[PBEsol] VNb2Mn3 (space group P4/mmm): density of states within about 0.2 eV of the Fermi level = 0.384 states/eV per atom, shear modulus (Hill average) = 99.27 GPa, Young's modulus (Hill average) = 262.3 GPa, elastic constant C11 = 468.1 GPa, elastic constant C12 = 127.7 GPa, elastic constant C13 = 134.8 GPa
[HSE06] zinc-blende aluminium arsenide (space group F-43m), -1.5% biaxial strain in the (001) plane: calculated band gap = 1.99 eV; vs experiment: unstrained AlAs (cubic, F-43m): band gap = 2.16 eV (indirect)
[r²SCAN] NaCaAsO4 (space group I-4) (remark: doubtful): hole mass (harmonic mean over directions) = 9.263 m_e
[HSE06] Nb7Mo (space group I4/mmm) (remark: doubtful: it includes the strain energy of another functional's geometry): energy of formation = -0.02 eV/atom
[PBEsol] ZrGe (zirconium monogermanide) (space group P63/mmc): phonon-limited resistivity at 300 K = 16.2 μΩ cm; vs experiment: ZrGe (Pnma): resistivity = 61.8 μΩ cm (298 K)
[PBEsol] CsSbCl6 (space group R-3), +2.4% biaxial strain in the (0001) plane, other dimensions held (remark: without LO-TO splitting): top optical phonon = 318 cm-1
[r²SCAN] NaAg4Br5 (space group I4/mmm), on the lattice of NaAg4Cl5 (remark: without LO-TO splitting): top optical phonon = 221 cm-1
[HISS] BaPb2V6O18 (space group C2), +1.5% shear strain between [001] and [010]: calculated band gap = 4.67 eV